DFT results

According to DFT-r2SCAN, a Mo interstitial (Moᵢ) in aluminum arsenide (AlAs) has a nearest-neighbour Mo–Al distance, charge state +2 of 2.56 Å, a nearest-neighbour Mo–Al distance, charge state +1 of 2.53 Å and a nearest-neighbour Mo–Al distance, charge state 0 of 2.52 Å. At the DD-RSH-CAM level, a Mo interstitial (Moᵢ) in aluminum antimonide (AlSb) shows a nearest-neighbour Mo–Al distance, charge state +2 of 2.68 Å and a nearest-neighbour Mo–Al distance, charge state +1 of 2.63 Å.